Calculated properties

Task: estimate the Stillinger-Weber (force field) result for Cd3STeSe (Cm).
Answer: bulk modulus B0 51 GPa

Q: What does PBEsol give for orthorhombic ordered Hg₀.₂Cd₀.₈Se₀.₈Te₀.₂ (Imm2)?
A: The ΔEf is -0.4 eV per atom.

Q: What does LDA give for tetragonal SnCa₃S₄ (P4/mmm) (at p = 6 GPa)?
A: The calculated energy band gap is 0.0 eV.

Q: What does PET-OMAD-S (machine-learned potential) give for ScMg2Sb (P4/mmm) (remark: without LO-TO splitting)?
A: The maximum zone-center phonon frequency (no LO-TO splitting) is 272 cm^-1.

Q: What does mBEEF give for monoclinic BeCaSe₂ (Cm) (remark: doubtful: it includes the strain energy of another functional's geometry)?
A: The ΔEf is -1.3 eV per atom.

Task: estimate the r2SCAN result for triclinic Zr₂VSe₃S₃ (P1).
Answer: net spin moment 0.1 Bohr magnetons per atom

Q: What does PET-OMat-S (machine-learned potential) give for Mg2Sc2MoWO8 (C2/m) (+0.75% uniaxial strain along [010]) (remark: not the ground state; doubtful: it relaxed to a cell whose proportions differ from the given one's by over 8%)?
A: The minimum optical phonon frequency ω_min at the Γ point (imaginary modes negative) is 120.6 cm^-1.

Q: What does WC give for tetragonal Ba₂HFI₂ (P4̄m2) (keeping the Ba₂HFBr₂ lattice)?
A: The calculated Eg (direct) is 3.284 eV.

Task: estimate the PBEsol result for orthorhombic Zr₄CN₃ (Pmmm).
Answer: bulk modulus B0 261 GPa

Q: What does evGW@r2SCAN give for CaMgTl2Br5Cl (P1)?
A: The calculated energy band gap is 6.3 eV.

Task: estimate the PBEsol result for rhombohedral CuCsCl₂ (R3̄m) (remark: without LO-TO splitting).
Answer: maximum zone-center phonon frequency (no LO-TO splitting) 428 cm^-1

Task: estimate the PET-MAD-S 1.6 (machine-learned potential) result for CaLuLiS3 (C2/m).
Answer: ΔEf -2.2 eV per atom

Task: estimate the WC result for hexagonal TlYSSe (P6̄m2).
Answer: calculated energy band gap 1.1 eV

Task: estimate the BLYP result for orthorhombic BiFe₂SbO₈ (Immm).
Answer: highest spin moment of any atom 3.821 μB

Q: What does SevenNet-l3i5 (machine-learned potential) give for tetragonal Ni₂RuCo₃Sc₆ (I4mm)?
A: The bulk modulus B0 is 123 GPa.

Q: What does MACE-MPA-0+D3(BJ) (machine-learned potential) give for monoclinic Sc₃AsS₂Se₄ (Cm)?
A: The minimum optical phonon frequency ω_min at the Γ point (imaginary modes negative) is 68.48 cm^-1.

Q: What does PBEsol give for KN3 (R-3m)?
A: The hole effective mass (harmonic mean over directions) is 2.176 m₀, the Hill shear modulus is 4.39 GPa, the Young's modulus (Voigt–Reuss–Hill average) is 12.21 GPa, the elastic stiffness c11 is 22.29 GPa and the elastic stiffness c12 is 10.65 GPa.

Q: What does r2SCAN give for orthorhombic RuIr₃ (Imm2)?
A: The mean density of states in a window of roughly ±0.4 eV centred on EF is 1.061 states/eV per atom, the ω_max(Γ) of the simulation cell is 221.4 cm^-1 and the alloy formation energy referenced to the P63/mmc phases of ruthenium and iridium is -52.99 meV atom⁻¹.

Task: estimate the r2SCAN-L result for MgScPtAu (F-43m) (on the lattice of MgScPtCu).
Answer: mean density of states in a window of roughly ±0.2 eV centred on EF 0.465 states/eV per atom and mean Fermi velocity ⟨vF⟩ 8.135 10⁵ m/s

Q: What does HSE12 give for AcSCl (F-43m) (-1% biaxial strain in the (111) plane)?
A: The minimum optical phonon frequency ω_min at the Γ point (imaginary modes negative) is 152.0 cm^-1.

Task: estimate the r2SCAN result for tetragonal Al₂GaZnAg (I4mm).
Answer: volume 18 Å³ per atom

Task: estimate the PET-OMat-S (machine-learned potential) result for tetragonal Rh₄TiCd₃ (P4/mmm).
Answer: Hill shear modulus 53.59 GPa, Young's modulus (Voigt–Reuss–Hill average) 143.4 GPa, elastic stiffness c11 233.5 GPa, elastic stiffness c12 83.55 GPa, elastic stiffness c13 127.9 GPa and elastic stiffness c33 185.1 GPa

Task: estimate the evGW0@PBEsol result for hexagonal Te₂Se (P6₃mc) (+1% [11̄00] uniaxial strain).
Answer: calculated Eg (direct) 0.753 eV

Task: estimate the mTASK result for cubic HgMgNaSb (F4̄3m).
Answer: hole effective mass (harmonic mean over directions) 0.163 m₀

Q: What does r2SCAN+D3(BJ)-ATM give for tetragonal ZnPd₂Ti (P4/mmm)?
A: The mean density of states in a window of roughly ±0.2 eV centred on EF is 0.820 states/eV per atom and the mean Fermi velocity ⟨vF⟩ is 2.968 10⁵ m/s.

Q: What does r2SCAN+D3(BJ) give for triclinic NbS₂IBr (P1̄)?
A: The CBM effective mass is 1.12 m₀.

Task: estimate the PET-OMat-S (machine-learned potential) result for tetragonal Zn₂RhGd₃ (P4/mmm).
Answer: Hill shear modulus 19.56 GPa, Young's modulus (Voigt–Reuss–Hill average) 53.03 GPa, elastic stiffness c11 87.74 GPa, elastic stiffness c12 53.05 GPa, elastic stiffness c13 49.72 GPa and elastic stiffness c33 74.55 GPa

Q: What does rVV10 give for RhCu2Mg3 (P4/mmm)?
A: The volume is 16 Å³ per atom.

Task: estimate the HISS result for NiAs-type niobium monosulfide (remark: without LO-TO splitting).
Answer: maximum zone-center phonon frequency (no LO-TO splitting) 399 cm^-1

Task: estimate the OFR2 result for hexagonal Ga₂PtRuTi₂ (P6̄m2).
Answer: mean density of states in a window of roughly ±0.2 eV centred on EF 0.571 states/eV per atom

Task: estimate the PBEsol result for rhombohedral Mg₂NH (R3̄m).
Answer: volume 11 Å³ per atom

Q: What does LDA give for monoclinic CaOBr (C2/m)?
A: The ΔEf is -2.4 eV per atom.